Simulation summary

[HSE06] Rb3AsO4 (space group No. 173): elastic stiffness constant C33 = 18.60 GPa, elastic stiffness constant C44 = 7.44 GPa, ν_VRH = 0.332, polycrystalline longitudinal elastic wave velocity v_l = 2.142 km/s, transverse elastic wave velocity in the polycrystal = 1.073 km/s, θ_D from elastic constants = 119.6 K
[HSE06] CaLu2AlO (space group P4/mmm): elastic stiffness constant C33 = 134.6 GPa, elastic stiffness constant C44 = 58.36 GPa, ν_VRH = 0.203, polycrystalline longitudinal elastic wave velocity v_l = 4.609 km/s, transverse elastic wave velocity in the polycrystal = 2.812 km/s, θ_D from elastic constants = 338.6 K
[PBEsol] Ti2N2O (space group No. 139): elastic stiffness constant C33 = 253.5 GPa, elastic stiffness constant C44 = 27.98 GPa, ν_VRH = 0.389
[PBEsol] RbLuO2 (space group No. 194): elastic stiffness constant C33 = 172.7 GPa, elastic stiffness constant C44 = 33.92 GPa, ν_VRH = 0.255, polycrystalline longitudinal elastic wave velocity v_l = 4.642 km/s, transverse elastic wave velocity in the polycrystal = 2.664 km/s, θ_D from elastic constants = 350.3 K
[PBEsol] TiNb2B6 (space group No. 166): elastic stiffness constant C33 = 483.4 GPa, elastic stiffness constant C44 = 259.7 GPa, ν_VRH = 0.172, polycrystalline longitudinal elastic wave velocity v_l = 9.972 km/s, transverse elastic wave velocity in the polycrystal = 6.277 km/s, θ_D from elastic constants = 993.8 K
[PBEsol] V4SiC2P (space group No. 187): elastic stiffness constant C33 = 348.7 GPa, elastic stiffness constant C44 = 212.3 GPa, ν_VRH = 0.258, polycrystalline longitudinal elastic wave velocity v_l = 8.604 km/s, transverse elastic wave velocity in the polycrystal = 4.914 km/s, θ_D from elastic constants = 732.7 K
[PBEsol] Au2SnInSb (space group No. 156): elastic stiffness constant C33 = 83.61 GPa, elastic stiffness constant C44 = 11.54 GPa, Drude plasma energy ħω_p averaged over directions = 7.399 eV, intraband plasma energy for polarisation parallel to the basal plane = 7.400 eV, free-carrier plasma energy in the c direction = 7.396 eV, bulk resistivity × MFP, directional mean = 10.06 10⁻¹⁶ Ω m²
[PBEsol] Ta3W2V (space group P4/mmm): elastic stiffness constant C33 = 345.0 GPa, elastic stiffness constant C44 = 56.99 GPa, Drude plasma energy ħω_p averaged over directions = 7.197 eV, intraband plasma energy for polarisation parallel to the basal plane = 7.545 eV, free-carrier plasma energy in the c direction = 6.445 eV, bulk resistivity × MFP, directional mean = 5.785 10⁻¹⁶ Ω m²
[PBEsol] Sr2Ag8ZnHg (space group P-6m2): elastic stiffness constant C33 = 130.8 GPa, elastic stiffness constant C44 = 26.93 GPa, maximum zone-centre phonon frequency ω_max of the modelled cell = 216.5 cm-1, energy of mixing ΔE_mix (reference states: SrAg4Zn and SrAg4Hg, both in space group P-6m2) = 1.282 meV atom⁻¹, ν_VRH = 0.332, polycrystalline longitudinal elastic wave velocity v_l = 3.616 km/s
[HSE06] Sr4N2HCl (space group No. 166): elastic stiffness constant C33 = 75.08 GPa, elastic stiffness constant C44 = 25.22 GPa, ν_VRH = 0.230, polycrystalline longitudinal elastic wave velocity v_l = 4.676 km/s, transverse elastic wave velocity in the polycrystal = 2.769 km/s, θ_D from elastic constants = 328.8 K
[PBEsol] ordered Cd0.75Hg0.25Pt (space group No. 139): elastic stiffness constant C33 = 215.6 GPa, elastic stiffness constant C44 = 67.79 GPa, ν_VRH = 0.361, polycrystalline longitudinal elastic wave velocity v_l = 3.843 km/s, transverse elastic wave velocity in the polycrystal = 1.790 km/s, θ_D from elastic constants = 234.5 K
[PBEsol] MgYPtGe2 (space group No. 119): elastic stiffness constant C33 = 189.1 GPa, elastic stiffness constant C44 = 63.49 GPa, ν_VRH = 0.280, polycrystalline longitudinal elastic wave velocity v_l = 4.694 km/s, transverse elastic wave velocity in the polycrystal = 2.593 km/s, θ_D from elastic constants = 326.3 K